Formula & Space group & Method & Atomic volume [A^3/atom] \\
\hline
tetragonal MoGeO$_{4}$ & I4$_{1}$md & DFT-r2SCAN & 10.4 \\